First-principles data

| Formula | System | Functional | Remark | Thermochemical threshold energy at 0 K [eV] |
|---|---|---|---|---|
| the gas-phase dissociative ionization e⁻ + CuMe2 → CuMe + CH3⁺ + 2 e⁻ | - | CCSD(T)//ωB97X-D3(BJ) | not checked against measurements | 10.91 |
| reaction AsHF(g) + e⁻ → AsH⁺(g) + F⁻(g) + e⁻ | - | CCSD(T)//ωB97X-D3(BJ) | not checked against measurements | 10.38 |
| gas-phase dissociative electron attachment e⁻ + Si(OMe)2(OEt) → Si(OMe)(OEt)⁻ + OCH3 | - | PBE0-D3(BJ)//ωB97X-D3(BJ) | not checked against measurements | 2.85 |
| gas-phase ion-pair formation e⁻ + BH2(NEtMe) → BH2⁻ + NEtMe⁺ (rearranged) + e⁻ | - | ωB97M-V//ωB97X-D3(BJ) | not checked against measurements; a ground state's spin is unsure | 10.57 |
| gas-phase dissociative ionization e⁻ + GeCl3(OiPr) → GeCl2(OiPr)⁺ + Cl + 2 e⁻ | - | ωB97M-V//ωB97X-D3(BJ) | not checked against measurements | 11.70 |
| TaClBr2⁻ + Cl dissociation channel of electron attachment to an isolated TaCl2Br2 molecule | - | CCSD(T)//ωB97X-D3(BJ) | not checked against measurements | 2.80 |
| NH3⁺ + InCl2 + 2e⁻ fragmentation channel of gas-phase InCl2(NH3) under electron impact | - | r2SCAN-D4//ωB97X-D3(BJ) | not checked against measurements | 10.85 |
| gas-phase dissociative electron attachment e⁻ + GaMe2(StBu) → GaMe(StBu)⁻ + CH3 | - | B2GP-PLYP-D3(BJ)//ωB97X-D3(BJ) | not checked against measurements | 1.50 |
| gas-phase dissociative electron attachment e⁻ + Htriaz → (CH3)2CHNNNH + iPr⁻ | parent molecule: 1,3-diisopropyltriazene | r2SCAN-D4//ωB97X-D3(BJ) | not checked against measurements | 3.18 |
| dissociative electron ionisation of an isolated AlH2(AsH3) molecule giving neutral AlH(AsH3), H⁺ and 2 outgoing electrons | - | CCSD(T)//ωB97X-D3(BJ) | not checked against measurements | 15.91 |
| the gas-phase ion-pair formation e⁻ + tBuNHNH2 → (CH3)3CNNH2⁺ + H⁻ + e⁻ | parent molecule: tert-butylhydrazine | B2GP-PLYP-D3(BJ)//ωB97X-D3(BJ) | not checked against measurements | 9.33 |
| gas-phase dissociative ionization e⁻ + RuEt(CO)2 → Ru(CO)2⁺ + C2H5 + 2 e⁻ | - | r2SCAN-D4//ωB97X-D3(BJ) | not checked against measurements | 10.05 |